Calculations on tetragonal Zr5Fe4Co (110) (P4/mmm) (thickness t = 8.9 Å) with HSE06 (remark: doubtful) yield a work function φ of 4.07 eV.
With LDA, we obtain for tetragonal NiAgCu5 (100) (I4mm) (thickness t = 6.6 Å) a work function φ of 4.74 eV.
With r2SCAN, we obtain for tetragonal SrMg6AlIn (P4mm) a volumetric mass density of 2.778 g/cm³, a mean NN distance of 2.975 Å, a lattice parameter a of 4.642 Å, a unit-cell parameter c of 10.41 Å, a mean Al–neighbor distance (5 nearest neighbors) of 2.801 Å and a mean In–neighbor distance (5 nearest neighbors) of 2.873 Å.
Calculations on orthorhombic MgCdZn3Te5 (100) (Imm2) (thickness t = 8.8 Å) with PBEsol yield a surface energy γ of 0.31 J/m².
With r²SCAN-L, we obtain for a 2D sheet of monoclinic ScTaS4 (P2/m) (number of layers: 1) a valence band maximum below the vacuum level of 6.21 eV.
With HSE06, we obtain for Br substituting for V (site 1 of 3) in Ba5V5O14 (P-3m1) (1 in 5) a total spin moment per cell of 1 Bohr magnetons and a maximum atom-resolved spin moment of 0.392 Bohr magnetons.
Calculations on a neutral vacant Zn site (Va_Zn) (site 3 of 3) in tetragonal Sr2Zn4AlGe3 (P-4m2) (pure-element reservoirs, 30-atom supercell) with BEEF-vdW (remark: doubtful: it includes the strain energy of another functional's geometry) yield a defect formation enthalpy ΔH_f of 0.51 eV.
With HSE06, we obtain for P substituting for N (site 4 of 4) in VW4CN4 (P3m1) (1 in 16) a near-Fermi-level density of states (DOS, window half-width ≈ 0.4 eV) of 0.284 states/eV per atom.
With LDA, we obtain for a Ge-on-S substitution (Ge_S) (site 1 of 3) in 6H-ZnS (substitution level 1/24) (remark: doubtful: the moment doesn't fit the electron count, so bands are partly filled on this k-mesh) a total spin moment per cell of 0.624 Bohr magnetons and a maximum atom-resolved spin moment of 0.307 Bohr magnetons.
With r2SCAN, we obtain for Pt substituting for B in zinc-blende BP (F-43m) (1 in 27) a lattice parameter a of 4.571 Å, a ⟨d_NN⟩ (dopant site, 4-fold coordination) of 2.214 Å and a relative change in volume per atom of 2.317 %.
Calculations on an As-on-O substitution (As_O) (next to 2 Zr) in Ruddlesden-Popper Ba2ZrO4 (substitution level 1/20) with HSEsol yield a total spin moment per cell of 1 Bohr magnetons and a maximum atom-resolved spin moment of 0.467 Bohr magnetons.
Calculations on tetragonal BaMg2Sn2 (100) (P4/nmm) (thickness t = 9.7 Å) with HSE06 yield a near-Fermi-level density of states (DOS, window half-width ≈ 0.2 eV) of 0.242 states/eV per atom.